DFT results

Task: estimate the LDA result for trigonal AlAsSiSe [P3m1, trigonal] (+2% uniaxial strain along [11-20], other dimensions held).
Answer: theoretical bandgap 0.54 eV